Computed values

formula; symmetry; case; method; remark; result
AlH2F* dissociation to AlH2* + F* on the IrAl(110) surface exposing both Al and Ir; -; -; harmonic transition-state theory on optB88-vdW//rev-vdW-DF2; "the same calculation in rev-vdW-DF2 missed its lab check on barriers; the saddle has no imaginary mode on a rigid slab"; log10 of the reactive sticking coefficient at 300 °C 0.0
interstitial H in amorphous In-Zn-O with an In/Zn atomic ratio of 1/1; -; 162-atom model no. 1, E_F = E_CBM, chemical potential from ½H2; DFT (r2SCAN); "a learned potential made the glass; the activation energy is too high, to judge by measurements"; E_f + E_m (lowest formation energy, long-range migration barrier), q = +1 -0.19 eV
clean InP(110) surface; -; "reaction Ga(CH3)3(g) → Ga(CH3)2* + CH3* (dissociative adsorption; Ga(CH3)2 goes to the P atom and CH3 to the In atom) at two bonded surface atoms (bare In and bare P), simulation box cross-sectional area: 1.47 nm2"; transition-state theory on rev-vdW-DF2//r2SCAN+rVV10; r2SCAN+rVV10 missed its lab check on barriers; "log10 of the gas-surface reaction rate per available site (s⁻¹) at a reactant partial pressure of 1 Torr and 400 °C 4.3; log10 of the gas-surface reaction rate per available site (s⁻¹) at a reactant partial pressure of 1 Torr and 550 °C 3.6; log10 of the gas-surface reaction rate per available site (s⁻¹) at a reactant partial pressure of 1 Torr and 700 °C 3.1; log10 k for the surface reaction of the adsorbed reactant (k in s⁻¹, 400 °C) 9.4; log10 k for the surface reaction of the adsorbed reactant (k in s⁻¹, 550 °C) 9.9; log10 k for the surface reaction of the adsorbed reactant (k in s⁻¹, 700 °C) 10.3"
gas-phase reaction TiCl4 + NH3 → TiCl3(NH2) + HCl; -; -; ωB97M(2)//PBE0-D3(BJ); not checked against measurements; heat of reaction at 298 K (ΔH, negative if exothermic) 63.1 kJ/mol
(2×2)-O/Ru(0001) (0.25 ML, hcp hollow); -; "surface Ru atom (bonded to 9 Ru, and to 2 C of the adsorbate; 1.1 Å below the adsorbate-free surface's top heavy atom; one of 2 alike) beside reacted PhSH (split into C6H5S (on O and Ru) and H (on Ru)), coverage = 0.99/nm2"; r2SCAN+rVV10; other products may be lower; "minimum Ru–Ru bond length 2.65 Å; longest Ru–Ru bond length 2.76 Å; shortest Ru–C_ads bond distance 2.28 Å; longest surface–adsorbate Ru–C bond 2.39 Å"
SiO2(101) surface in the α-cristobalite phase with a silanol number of 4.9 OH/nm² (single silanols); -; "etch step (*NH)(*O)2SiF + HF(g) + H2O(g) → (*NH)(*O)SiF2 + *OH + H2O(g) (HF breaking the Si-O back bond, with H2O as the proton's relay; NH in place of one of the site's O neighbours), simulation box with 1.63 nm² in-plane area"; transition-state theory on RPBE//r2SCAN+rVV10; "r2SCAN+rVV10 missed its lab check on barriers; the products lie above the transition state"; "log₁₀ of the surface reaction rate constant k (s⁻¹) from the adsorbed state at 25 °C -13.5; log₁₀ of the surface reaction rate constant k (s⁻¹) from the adsorbed state at 250 °C -2.8; log₁₀ of the surface reaction rate constant k (s⁻¹) from the adsorbed state at 600 °C 2.9"
glassy InGaZnO4; -; "Zn atom (bonded to 4 O; 3.95 Å from the defect) at interstitial H (charge -1; as a hydroxyl; nearest metals Zn at 2.4 Å, Ga at 2.6 Å, In at 2.6 Å, In at 2.9 Å and Zn at 3.2 Å)"; DFT (r2SCAN); "not checked against measurements; a learned potential made the glass; it may ionize in a larger cell; metals trap two of the electrons, and in HSE06 such forms are almost never as stable as charge +1; includes a lasting rearrangement of the glass; without the cell's charged background, about 0.2 eV higher per unit of positive charge; with the core hole its sign may differ"; "initial-state zinc 1s core-electron binding energy minus its mean value in the film without defects -0.30 eV; initial-state ΔBE(Zn 1s) vs. the same atom without the defect -0.15 eV"
H⁻ production by DEA to gas-phase SnHF with SnF as the neutral fragment; -; -; CCSD(T)//ωB97X-D3(BJ); not checked against measurements; E_th (thermochemical, 0 K) 1.84 eV
amorphous Ta2O5 with 4.7 OH/nm²; -; "reaction [C2H3O2]* + MoCl5 → Cl* + [C2H3O2]MoCl4* at a full inhibitor layer of acetic acid (bound by AcOH + OH* → C2H3O2* + H2O; 3.9 per nm²), lateral cell area 1.27 nm², under 10 Pa of gas"; transition-state theory on rev-vdW-DF2//r2SCAN+rVV10; "not checked against measurements; from a constrained structure, not a true saddle; one patch of a glass that a learned potential made; the slab has a lower form; with estimated vibrations"; "Arrhenius activation energy at 400 °C, relative to the adsorbed state 0.63 eV; log k (base 10, k in s⁻¹) for the surface reaction from the adsorbed state at 400 °C 8.5; log10 of the forward turnover frequency in s⁻¹ at 400 °C, neglecting the reverse reaction 3.7"
the reactant complex of the gas-phase reaction HF + Si(NH2)3 → H + SiF(NH2)3; -; "doublet; second reactant: a molecular model of a K centre, which is a threefold Si with an unpaired electron; surface modeled: silicon nitride"; PW6B95-D3(BJ)//ωB97X-D3(BJ); not checked against measurements; relative enthalpy ΔH at 298 K (isolated reactants taken as zero) -44.1 kJ/mol
[Cu(NH3)2(H2O)4]2+ in water; -; octahedral, spin multiplicity 2; ωB97M-V/SMD//B3LYP-D4 with 12 explicit outer waters; -; total intrinsic atomic orbital (IAO) charge on the outer waters 0.39 e
N–Mo pair (neutral atoms, isolated); -; lowest-energy state found, separate α and β spatial orbitals; scalar-relativistic r2SCAN; -; "N_α − N_β at R = 1.1 Å 3; N_α − N_β at R = 1.2 Å 3; N_α − N_β at R = 1.3 Å 3; N_α − N_β at R = 1.4 Å 3; N_α − N_β at R = 1.5 Å 3"
self-localized holes in the peroxide configuration (q = +2) in an amorphous In-Ga-O network with 1 In to every 2 Ga; -; on atoms up to a few Å from a valence-band-edge O atom initially bound to Ga (1.84 Å), Ga (1.87 Å) and Ga (1.89 Å); DFT (r2SCAN); "a learned potential made the glass; not checked against measurements, and a related check on crystals missed; a single hole may be bound too weakly; one site in one model; the holes would rather be in the valence band"; effective U of the defect -0.37 eV
wurtzite ZnO with Mg on 75% of the cation sites; -; stress-free, one quasi-random Mg36Zn12O48 cell; r2SCAN+rVV10; -; "effective coordination number (ECN) of Mg 4.0; average first-shell bond length of Mg 1.966 Å; effective coordination number (ECN) of Zn 4.0; average first-shell bond length of Zn 1.978 Å; effective coordination number (ECN) of O 4.0; average first-shell bond length of O 1.969 Å"
α-Ga2O3; R-3c; As-on-O substitution; hybrid DFT (HSE06); not checked against measurements; minimum stable charge q_min -1 e
alpha-Al2O3; R-3c; defect pair of a C-on-Al substitution and an O self-interstitial, charge 0, spin 1/2, about C1 symmetry, nucleus: O with 1 C at 1.32 Å and 2 Al at 1.93 to 1.98 Å, 3.45 Å from the atom with the most spin; hybrid DFT (HSE06); this charge is never the stable one; "¹⁷O isotropic hyperfine coupling constant -6.31 MHz; ¹⁷O axial hyperfine parameter b with A∥ = a + 2b -6.30 MHz; integrated spin magnetization in the atom's Voronoi volume 0.031 electrons; N_s↑ − N_s↓ in the atom's PAW sphere 0.001 electrons; spin-up minus spin-down p occupation in the atom's PAW sphere 0.026 electrons"
TaSi2; P6222; Co migration by the vacancy mechanism, on Si's site, paired with a vacancy of Si; RPBE on r2SCAN geometries; the same calculation in r2SCAN missed its lab check; E_a for diffusion at constant c_v 0.87 eV
NH2/NH-terminated β-Si3N4(0001) with 6.0 NH2 nm⁻² and 6.0 NH nm⁻²; -; "N atom (in C4H14HfN3; bonded to 2 C and Hf; one of 2 alike) of the adsorbed product of the step N-Hf(NMe2)3* + NH3 → N-Hf(NH2)(NMe2)2* + HNMe2 (earlier: Hf(NMe2)4 binds at N-H and loses NMe2 as HNMe2), coverage = 0.67/nm2"; HSE06 ΔSCF on r2SCAN+rVV10 geometries; "its lab check passed, but had no case like this; the product may have lower forms"; "BE(N 1s) relative to E_vac of the surface prior to adsorption (single-line experimental calibration) 401.16 eV; N 1s core-level shift with respect to the substrate line 0.72 eV"
amorphous 3:1:1 indium-gallium-zinc oxide; -; "Ga atom (bonded to 4 O; to 5 O without the defect; 3.98 Å from the defect) at an O vacancy (charge 0; the missing O was bonded to 2 In and 1 Zn; nearest metals In at 2.0 Å, Zn at 2.1 Å, In at 2.6 Å, In at 2.7 Å and Ga at 3.4 Å)"; DFT (r2SCAN); "not checked against measurements; a learned potential made the glass; it may ionize in a larger cell; with the core hole its sign may differ"; "initial-state gallium 1s core-electron binding energy minus its mean value in the film without defects 0.23 eV; initial-state ΔBE(Ga 1s) vs. the same atom without the defect 0.11 eV"
gas-phase reaction ScBr3 → ScBr2 + Br; -; -; PBE0-D3(BJ); not checked against measurements; "ΔH_rxn at 298 K 422.6 kJ/mol; ΔrS at 298 K, 1 bar 138 J/(mol K)"
amorphous 1:3:6 indium-gallium-zinc oxide; -; O atom (bonded to 1 In, 1 Ga and 2 Zn at 1.93 to 2.10 Å), defect-free, melt-quenched sample 2; LAK on r2SCAN geometries; "such values missed their lab check; a learned potential made the glass"; ¹⁷O quadrupolar coupling constant C_Q -2.42 MHz
gas-phase reaction NbF4(OH) → NbF4 + OH; -; -; ωB97M-V//PBE0-D3(BJ); not checked against measurements; "BDE at 298 K 412.3 kJ/mol; Gibbs free energy of reaction at 298 K and 1 bar 367 kJ/mol; Gibbs free energy of reaction at 500 K and 1 bar 335 kJ/mol; Gibbs free energy of reaction at 700 K and 1 bar 304 kJ/mol"
gaseous CrO2F2; -; name: difluorodioxochromium; ωB97M-V//ωB97X-D3(BJ); "not checked against measurements; unsure, as CCSD(T) disagrees; the double hybrid and the other functionals disagree"; "vertical first electron affinity 3.19 eV; adiabatic electron affinity 3.85 eV; VDE (anion) 4.44 eV"
aqueous cleavage of the Hf-O bond of Hf(OH)3-OHf(OH)3 (a cluster model of HfO2) by oxalic acid; -; 3 additional explicit waters, etchant concentration 1 mol/L, via initial coordination of the entering group to the metal; ωB97M-V/SMD//B3LYP-D4; "this method missed its lab check; includes the metal's uptake of water; the metal may hold too few waters; forms with a further bridge, which can be much lower, were left out"; "G(reactant complex) − G(separated reactants) at 25 °C -108.2 kJ/mol; Gibbs free energy of the first transition state (Hf-O bond formation) relative to the separated reactants at 25 °C -95.5 kJ/mol; Gibbs energy change at 25 °C from the separated reactants to the first intermediate (bond uncleaved, metal bearing a new group other than water) -136.4 kJ/mol; ΔG‡(TS2) with respect to the separated reactants for Hf–O bond formation at 25 °C -98.1 kJ/mol; Gibbs energy of the 2nd intermediate with respect to the infinitely separated reactants at 25 °C (bond retained, new group other than water coordinated to the metal) -161.0 kJ/mol; G_rel of the product complex (25 °C, reference: infinitely separated reactants) -133.4 kJ/mol"